DFT results

PBEsol run on Nb2SrBa3O9 (P-3m1, no. 164) finished: unit-cell parameter a = 5.928 angstrom, lattice parameter c = 7.648 angstrom